DFT results

cleavage of Ge-O in Ge(OH)F2-OSiH3 by aqueous H2O2, keeping the H2O2 O-O bond, cluster model of the SiGe oxide, 3 further explicit waters, etchant at 1 mol/L, associative path by ωB97M-V/C-PCM//B3LYP-D4 (remark: this method missed its lab check; no saddle was found, so a constrained structure stands in for it; in ωB97M-V/SMD it lies below a neighboring minimum, so is no barrier from that side) -> G_rel of the 1st TS (forming Ge–O bond, 25 °C, zero at separated reactants) 21.0 kJ mol⁻¹